Within harmonic transition-state theory on rev-vdW-DF2, breakdown of RuH(PF2)2(PF3) already adsorbed on ruthenium (0001) into RuH(PF2)(PF3)* and PF2* (remark: this method missed its lab check on barriers; an earlier saddle may be higher) is found to have a log10 of the forward rate constant in s⁻¹ (200 °C) of 6.4, a log10 of the forward rate constant in s⁻¹ (300 °C) of 7.5, a log10 of the forward rate constant in s⁻¹ (400 °C) of 8.2 and a log10 of the backward rate constant in s⁻¹ (300 °C, per site at unit coverages) of 9.6.